Computed values

Within PBEsol+D3(BJ), a two-dimensional (2D) nanosheet of monoclinic Ga2TeS in C2/m, monoclinic (number of layers: 2) (remark: doubtful: the result may have an error that comes from the set-up or the analysis) is found to have a mean electron effective mass of 0.20 electron masses.